DFT results

compound; case; method; electron affinity [eV]
GeO; sheet; DFT-PBEsol; 3.1